Calculated properties

compound; space group; system; method; remark; result
α-cristobalite SiO2(101) with 4.9 single silanols per nm²; -; "band of the Si-O stretch of O bonded to Si and Y (the higher in wavenumber of 2 such; one mode per cell) at the reacting site after the step Y-O-H* + HfCl4 → Y-O-HfCl3* + HCl (earlier: YCp3 binds at O-H and loses Cp as CpH, then H2O replaces the grafted group's Cp with OH, releasing CpH (twice)), 1.6 nm² cell"; rev-vdW-DF2; "such values missed their lab check in r2SCAN+rVV10; one OH had gained or lost an atom beforehand, which the equation doesn't show; the product may have lower forms"; harmonic wavenumber 1053 cm-1
3C-SiC (F-43m) with Tl on 1.56% of the Si sites (7.6×10²⁰ cm⁻³); -; periodic array of neutral dopants, at the undoped r2SCAN lattice; DFT-r2SCAN; not checked against measurements; "mean linear lattice strain if the cell were freed 0.308 %; linear lattice strain per dopant density 4.08 Å³; calculated change in the band gap from the dopants' lattice strain alone 0.006 eV"
amorphous oxide with a metal composition of In:Ga:Zn = 2:3:1; -; "O atom (bonded to 2 In and 1 Ga; 2.70 Å from the defect) at an O vacancy with one H 5.5 Å away (charge +1; as H on metal; the missing O was bonded to 1 In and 2 Ga; the metals nearest to the vacant site are Ga at 1.8 Å, Ga at 2.1 Å, In at 2.3 Å, Ga at 2.8 Å and Ga at 3.3 Å)"; DFT-r2SCAN; "such values missed their lab check; a learned potential made the glass"; "quadrupole coupling C_Q of ¹⁷O 4.23 MHz; field-gradient asymmetry η 0.78"
orthorhombic TiSi2 (titanium disilicide); #63; helium hopping between interstitial positions; DFT-r2SCAN; "not checked against measurements; the barrier within one plane is at rougher settings; reaching this path from the most stable site may cost more"; "migration barrier for diffusion within the (010) plane (without zero-point energy) 1.04 eV; migration barrier for diffusion within the (010) plane (with zero-point energy) 1.01 eV"
AlN (aluminum nitride); -; vacancy-germanium pair (V(N)–Ge(Al)), charge +1, spin 1/2, about Cs symmetry, nucleus: Al with 3 N at 1.86 to 1.89 Å, 3.11 Å from the atom with the most spin, mean of 2 alike; PBEsol on HSE06 geometries; the isotropic part lacks core polarization; "isotropic ²⁷Al hyperfine coupling a 113 MHz; axial ²⁷Al hyperfine coupling b (A∥ = a + 2b) 9.29 MHz"
H-terminated GaP(001)-(2×2); -; neutral Be atom on Ga's site, one H atom per surface dimer, 1.18 nm² supercell; HSE06-D3(BJ)//r²SCAN+rVV10; "r2SCAN+rVV10 missed its lab check; may include the trapping of the dopant's carrier"; "segregation energy from the tenth atomic layer to the second atomic layer (negative if favourable) -0.17 eV; segregation energy from the tenth atomic layer to the fourth atomic layer (negative if favourable) -0.15 eV; segregation energy from the tenth atomic layer to the sixth atomic layer (negative if favourable) 0.02 eV; segregation energy from the tenth atomic layer to the eighth atomic layer (negative if favourable) -0.01 eV"
hydroxylated monoclinic ZrO2(-111), with 4.5 bridging OH per nm²; -; "reaction O-H* + O-Zr(NEt2)3* → (O)2Zr(NEt2)2* + HNEt2 (later ligand exchange; following O-H* + Zr(NEt2)4 → O-Zr(NEt2)3* + HNEt2; the grafted Zr is bonded to two O of the surface), 1.33 nm² cell"; r²SCAN+rVV10; -; "highest occupied level of the slab (before the step, relative to vacuum) -4.70 eV; lowest unoccupied level of the slab (before the step, relative to vacuum) -1.72 eV; change in the cell's outward dipole (at the transition state, from the surface before the step) -0.02 e Å"
Si (silicon); -; tellurium-gallium pair (Te(Si)–Ga(Si)), charge 0, spin 1/2, about C3v symmetry, nucleus: Si with 4 Si at 2.35 to 2.36 Å, 5.77 Å from the atom with the most spin, mean of 6 alike; r²SCAN on HSE06 geometries; "the cell is far too small for this state; sensitive to the k-mesh; the isotropic part lacks core polarization"; "isotropic ²⁹Si hyperfine coupling a -20.6 MHz; axial ²⁹Si hyperfine coupling b (A∥ = a + 2b) -0.35 MHz"